| Formula | System | Method | Nearest-neighbor Cu-Si distance (shortest) [Å] | Nearest-neighbor Cu-Mo distance (shortest) [Å] | net atomic charge of the Cu solute from Bader analysis [e] | Change in grain boundary normal expansion with respect to the clean boundary [Å] |
|---|---|---|---|---|---|---|
| Si-site Cu in the (112)[1-10] symmetric tilt GB of MoSi2 (C11b) | 2.44 solutes per nm² of boundary | r2SCAN meta-GGA | 2.17 | 2.53 | -0.41 | -0.03 |